First-principles data

a single Ru adatom on Cu(100) with Ru in a quarter of its top layer was studied in r2SCAN+rVV10 (remark: this method missed its lab check on metal adatoms; the slab's magnetism may be an artefact; the added element's arrangement is assumed), where its atomic adsorption energy with respect to the isolated atom (negative means binding) equals -4.720 eV.
a single Mo atom adsorbed on Ru(10-10) was studied in r2SCAN+rVV10 (remark: this method missed its lab check on metal adatoms; the slab's magnetism may be an artefact), where its atomic adsorption energy with respect to the isolated atom (negative means binding) equals -5.216 eV.
a single Ag atom adsorbed on W(110) was studied in RPBE (remark: the same calculation in r2SCAN+rVV10 missed its lab check on metal adatoms), where its atomic adsorption energy with respect to the isolated atom (negative means binding) equals -2.321 eV.